Computed values

Calculations on the band of the rock of CH3 bonded to N (mixed with the antisymmetric N-C stretch of CH3 bonded to N; the 3rd highest in wavenumber of 3 such; one mode per cell) at the reacting site after the step O-SiMe3* + Sn(NMe2)4 → O-Sn(NMe2)3* + SiMe3(NMe2) (earlier: SiMe3(NMe2) binds at O-H and loses NMe2 as HNMe2) on α-cristobalite SiO2(101) surface with 4.9 single silanol groups per nm² (computational cell 1.6 nm² in area) with rev-vdW-DF2 (remark: not checked against measurements; the product may have lower forms) yield an IR intensity per cell with the field normal to the surface of 130 km/mol.